GaAlAs2 (P-4m2) with S on 1.56% of the As sites (3.4×10²⁰ cm⁻³), ordered alloy, periodic array of neutral dopants, at the undoped r2SCAN lattice, no spin-orbit coupling
functional: TASK on r2SCAN geometries
remark: the same calculation in HSE06 missed its lab check
optical effective mass along c (undoped host with as many electrons in rigid bands): 0.320 m_e
optical effective mass perpendicular to c (undoped host with as many electrons in rigid bands): 0.265 m_e

alpha-cristobalite SiO$_2$ (101) surface carrying 4.9 × 10¹⁴ single silanols/cm², band of the Mo-O stretch of O bonded to Mo and Si (mixed with the Si-O stretch of O bonded to Mo and Si; bend of OH bonded to Si; one mode per cell) at the reacting site before the step O-MoCl4* + BEt3 → O-MoEtCl3* + BEt2Cl (earlier: MoCl5 binds at O-H and loses Cl as HCl), 1.6 nm² per periodic cell
functional: rev-vdW-DF2
remark: such values missed their lab check in r2SCAN+rVV10
harmonic wavenumber: 930 cm-1